We ran r²SCAN-D4/SMD//B3LYP-D4 on the aqueous cleavage of the Ge-O bond of Ge(OH)3-OGe(OH)3 (a cluster model of GeO2) by Cl⁻ (3 further explicit waters, etchant at 1 mol/L, associative path) (remark: this method missed its lab check; the change with temperature is unreliable) and found that its log10 of the Eyring rate per bond in s⁻¹ (80 °C, 1 mol/L of etchant) is 2.7.
When W_2 on single-layer MoS2 (lowest form found, unreacted with the surface) is calculated with r²SCAN+rVV10 (remark: this method missed its lab check; rests on an intact structure that is metastable against reacting with the surface), the binding energy per atom against isolated adatoms (positive if bound) is 1.37 eV, the energy to detach one atom as an isolated adatom is 2.75 eV, the energy per atom relative to the bulk metal is 5.06 eV and the binding energy per atom against free atoms (positive if bound) is 3.29 eV.
We ran RPBE//rev-vdW-DF2 on the dissociation of adsorbed SiO into adsorbed O and Si on Al/Sc-terminated Al3Sc(111) (remark: not checked against measurements) and found that its reaction energy (each species adsorbed separately) is -1.29 eV.
We ran ωB97M-V/SMD//B3LYP-D4 on the reaction in which HCl cleaves the Ge–N bond of Ge(OH)3-NH2, a model fragment of an oxidised germanium nitride surface, in an aqueous medium (3 further explicit waters, etchant at 1 mol/L, its parts already together, associative path) (remark: this method missed its lab check) and found that its electronic energy of the reactant complex relative to the separated reactants is -91.9 kJ/mol, its electronic energy of the first transition state relative to the separated reactants (Ge-Cl forms) is -86.6 kJ/mol, its electronic energy of the intermediate relative to the separated reactants (adduct) is -103.4 kJ/mol, its electronic energy of the second transition state relative to the separated reactants (Ge-N breaks) is -55.9 kJ/mol and its electronic energy of the product complex relative to the separated reactants is -109.3 kJ/mol.
When the reaction Si3H8 → SiH(SiH3)2* + H* on adsorbate-free Si(100) with p(2×2) dimer buckling (1.18 nm² cell) is calculated with rev-vdW-DF2//r²SCAN+rVV10 (remark: r2SCAN+rVV10 missed its lab check on barriers; a lower path may exist; an unconfirmed saddle; the saddle may be that of another motion), the activation barrier (from the adsorbed state) is 0.12 eV and the transition-state energy (relative to the separated reactants) is -0.66 eV.
When Sc at the Σ5 (210)[001] symmetric tilt grain boundary in fcc Cu (substituting for Cu 2.6 Å from the boundary plane, one solute atom per 0.86 nm²) is calculated with r²SCAN (remark: this method missed its lab check), the segregation energy from a substitutional site in bulk Cu (negative if bound) is -0.20 eV.
We ran LC-ωPBE-D3(BJ)/SMD//B3LYP-D4 on HF-mediated hydrolytic cleavage of the Si–Cl bond of SiCl2(OH)-Cl in water (3 further explicit waters, etchant at 1 mol/L, associative path) (remark: this method missed its lab check) and found that its Gibbs energy barrier at 25 °C (largest rise from the reactants or any minimum reached first, even off the path) is 51.9 kJ/mol and its log10 of the Eyring rate per bond in s⁻¹ (25 °C, 1 mol/L of etchant) is 3.7.
We ran CCSD(T)//ωB97X-D3(BJ) on the gas-phase dissociative ionization e⁻ + BHMe2 → BHMe⁺ + CH3 + 2 e⁻ (remark: not checked against measurements) and found that its thermochemical threshold energy at 0 K is 11.40 eV.